Simulation summary

## rhombohedral ZnSeSC2O6F6 in #146
r2SCAN+D4 results
remark: doubtful: it includes the strain energy of another functional's geometry
enthalpy of mixing ΔH_mix from the R-3 end members ZnS2C2O6F6 and ZnSe2C2O6F6: 1.527 meV/atom